When Au substituting for Co (site 5 of 6) in Ir3Co11 (P-6m2) (2.27% Au) is calculated with DFT-r2SCAN (remark: doubtful: differences from other cells or methods may come from unequal k-meshes, smearings or other settings), the M_tot per cell is 82.73 μB.

We ran DFT-r2SCAN on Cl substituting for S in a sheet of GdSI (1 in 12) and found that its M_tot per cell is 83.01 μB and its largest on-site spin moment is 6.957 μB.